We ran GGA-PBE on BaSr3S4 in Pm-3m, no. 221 and found that its mean electronic dielectric constant ε_∞ is 4.703, its polarization-averaged long-wavelength refractive index is 2.169 and its optical anisotropy Δn (n_e − n_o) is 0.000. When a neutral Li vacancy (site 1 of 2) in Li2TaNbO6 in R3, no. 146 (pure-element reservoirs, 40-atom supercell) is calculated with GGA-PBE, the E_f is 5.0 eV. When a (100) slab of TiMo5 in P2/m, no. 10 (5.5 Å thin film) is calculated with GGA-PBE, the calculated E_gap is 0.0 eV. We ran r²SCAN on a neutral Sn vacancy in Ti2CSn MAX phase (+1.6% biaxial strain in the (0001) plane of the ordered structure, 32-atom supercell, referenced to the pure elements) (remark: doubtful: it includes the strain energy of another functional's geometry) and found that its E_f is 1.7 eV. When a (001) slab of NbWTi2O8 in Immm, no. 71 (3.4 Å thin film) is calculated with r²SCAN, the γ_surf is 1.1 J/m2. When a (010) slab of CuAl2 in Cmmm, no. 65 (17.4 Å thin film) is calculated with PW91, the D(E) averaged from about 0.2 eV below to about 0.2 eV above E_F is 0.340 states/eV per atom. When Ga5As4Sb in Cm, no. 8 is calculated with GGA-PBEsol, the length of lattice vector a is 13.48 Å, the b is 4.074 Å, the unit cell dimension c is 9.957 Å, the mass per unit volume is 5.378 g/cc, the average nearest-neighbor distance is 2.467 Å and the conventional unit-cell parameter β is 119.6 degrees. When a nanosheet of Al5InTe3Se3 is calculated with DFT-LDA (remark: doubtful: it includes the strain energy of another functional's geometry), the alloy formation energy referenced to the corresponding In2TeSe and Al2TeSe sheets is 5.676 meV/atom. As measured, the (110) surface of InSb (F-43m) has an ionisation energy of 4.77 eV (single crystal, (110) face, photoelectric threshold). When a (110) slab of InSb (6.8 Å thin film) is calculated with DFT-LDA, the ionization potential is 4.8 eV. We ran DFT-LDA on a nanosheet of B2O3 in R-3c, no. 167 (1L) and found that its hole effective mass (harmonic mean over directions) is 1.259 m_0. When Pt2AuAg in C2/m, no. 12 is calculated with GGA-PBEsol, the smallest interatomic separation is 2.781 Å. We ran GGA-PBE on a (11-20) slab of PtNiAl3 in P3m1, no. 156 (4.1 Å thin film) and found that its average nearest-neighbor distance is 2.494 Å, its z_max − z_min of the slab's atomic positions is 2.179 Å and its smallest interatomic separation is 2.478 Å.